Simulation summary

[HSE06+D3(BJ)] an S vacancy with added 2 F near the interface of amorphous SiO2 on monolayer MoS2, 1.5 Å into the monolayer MoS2 from interface 1 (remark: one site in one model; the defect moves or rebonds away from this site; includes a wider rearrangement of the stack; not checked against measurements): binding energy (positive if bound) relative to 2 separate atoms of interstitial F 0.3 Å into the amorphous SiO2 (Fermi level at mid-gap of monolayer MoS2) = 1.58 eV